DFT results

r2SCAN-L predicts that Na2SiSeO6 in #146 (+2.25% biaxial strain in the (11-20) plane) has a strain-induced change in total energy of 5.562 meV per atom and an average in-plane stress (tensile positive) of 4.189 GPa.
PET-OMat-S (machine-learned potential) predicts that D022 NbPd3 (-0.5% biaxial strain in the (110) plane) has a strain-induced change in total energy of 0.790 meV per atom and an average in-plane stress (tensile positive) of -1.669 GPa.
GGA-PBEsol predicts that K2BaSrI6 in R3 (-1.5% biaxial strain in the (0001) plane) has a strain-induced change in total energy of 1.043 meV per atom and an average in-plane stress (tensile positive) of -0.225 GPa.
HSE06 predicts that Cu3AsS4 in #215 (+2.4% biaxial strain in the (001) plane) has a strain-induced change in total energy of 5.630 meV per atom and an average in-plane stress (tensile positive) of 1.992 GPa.